Ba2Zr5N8 (111) in #8
functional: DFT-r2SCAN
γ_surf: 1.06 J m⁻²

Ag7Hg4AlSn3TcTe8Se8 in P1, (11-1) surface
functional: r2SCAN+rVV10
γ_surf: 0.38 J m⁻²

ZrGa2 (001) in #141
functional: DFT-r2SCAN
γ_surf: 1.24 J m⁻²

YCu6Au6 (001) in #71
functional: DFT-r2SCAN
γ_surf: 1.15 J m⁻²